First-principles data

PET-MAD-S 1.6 (machine-learned potential) run on MoO9W2 (space group No. 65), under biaxial strain of -1% in the (001) plane finished: strain-induced change in total energy = 4.406 meV/atom, mean biaxial stress (tension positive) = -4.989 GPa
DFT-PBE run on ordered Zr0.5Ti0.5Si (space group No. 31), at a pressure of 7.5 GPa finished: cell parameter a = 3.675 Å, cell length b = 6.644 Å, c lattice constant = 5.109 Å, mass per unit volume = 5.199 g/cm^3, mean nearest-neighbour (NN) spacing = 2.506 Å, d_min(Si–first shell) = 2.405 Å
DFT (LDA) run on Sc4Co7Ge6 (space group Im-3m), +0.8% uniaxial strain along [111] finished: mean atomic volume = 13.3 Å³ per atom
PET-OMat-S (machine-learned potential) run on InPt5Si (space group No. 123) (remark: without LO-TO splitting) finished: top zone-centre optical mode = 355 cm-1
DFT-PBEsol run on Ba2O6SnZr (space group No. 123), under biaxial strain of -2.4% in the (110) plane (remark: without LO-TO splitting) finished: top zone-centre optical mode = 795 cm-1
GFN1-xTB (tight binding) run on ordered GaP0.8As0.2 (space group No. 160) finished: bulk modulus K = 66 GPa
HSE03 run on CoCsF4Li (space group No. 123), at a pressure of 1.5 GPa finished: largest on-site spin moment = 2.583 μB
DFT-PBEsol run on ordered AlAs0.25Sb0.75 (space group No. 65), at a pressure of 6 GPa finished: mean atomic volume = 19.1 Å³ per atom
DFT-PBE run on gamma-Fe2SiO4 (space group Fd-3m), -1.5% biaxial strain in the (001) plane (remark: doubtful) finished: strain-induced change in total energy = 4.729 meV/atom
PET-MAD-S 1.6 (machine-learned potential) run on CN3Ti4 (space group No. 47), under biaxial strain of -3% in the (010) plane finished: mean atomic volume = 9.2 Å³ per atom
DFT-PBE run on theta-Al2O3, under biaxial strain of +1% in the (001) plane finished: calculated direct gap Eg,dir = 4.530 eV; vs measured: unstrained Al2O3 (sapphire, R-3c): band gap 9.0 eV
HSE06@PBE run on Sr2Hf2O5Te (space group I422), at 2 GPa finished: calculated direct gap Eg,dir = 2.921 eV